Calculated properties

## terlinguaite (ClHg2O)
r2SCAN + spin-orbit coupling results
spin-splitting energy ΔE (VB): 0.00 meV
valence-band linear Rashba/Dresselhaus spin-splitting coefficient: 0.00 eV Å
SOC-induced conduction-band spin splitting: 0.00 meV
linear spin-splitting coefficient of the conduction band: 0.00 eV Å

## PdTi4Zn (space group P4/mmm, No. 123)
r2SCAN results
magnitude of the Zn quadrupole coupling constant: 4.70 MHz
highest NQR transition frequency for Zn: 1.41 MHz

## ScSi2 (space group C2/m, No. 12)
r2SCAN results
elastic stiffness constant C44: 50.7 GPa
elastic stiffness constant C55: 63.5 GPa
elastic stiffness constant C66: 77.2 GPa
elastic stiffness constant C15: -11.8 GPa
elastic stiffness constant C25: 0.6 GPa
elastic stiffness constant C35: -23.5 GPa

## C9H9BrO3 (space group P2_1, No. 4)
r2SCAN+rVV10 results
computed E_g^dir: 3.91 eV